Computed values

compound  system  method  remark  initial-state chemical shift of the O 1s binding energy from its mean in the defect-free film [eV]  ΔE$_{B}$(O 1s, initial state) with respect to the same site in the defect-free cell [eV]
InGaZnO$_{4}$ (amorphous)  O atom (bonded to 1 In, 1 Ga and 1 Zn; 3.13 Å from the defect) at interstitial H (charge -1; as H on metal; nearest metals In at 1.9 Å, In at 2.0 Å, Zn at 3.3 Å, Zn at 3.3 Å and Ga at 3.3 Å)  r2SCAN meta-GGA  not checked against measurements; a learned potential made the glass; usually not the lowest form at this charge; without the cell's charged background, about 0.2 eV higher per unit of positive charge; with the core hole its sign may differ  -0.37  -0.02